{"compound": "InGaZnO4 (amorphous, low density, 5.24 g/cm³)", "system": "Zn atom (bonded to 4 O; 3.02 Å from the defect) at an O vacancy holding one H (charge +1; as H on metal; the missing O was bonded to 2 Ga and 1 Zn; nearest metals Ga at 1.8 Å, Ga at 1.9 Å, Zn at 2.6 Å, Zn at 3.0 Å and Zn at 3.2 Å)", "method": "LAK on r2SCAN geometries", "remark": "such values missed their lab check; a learned potential made the glass; the sign means little, as η is near 1", "nuclear quadrupole coupling constant C_Q of ⁶⁷Zn [MHz]": -18.9}